DFT results

formula, symmetry, functional, volume [Å³/atom]
monoclinic LaYSc2Au4Al4, No. 12, r²SCAN, 20.6
rhombohedral InGa3Al4As8, No. 160, GFN1-xTB (tight binding), 22.9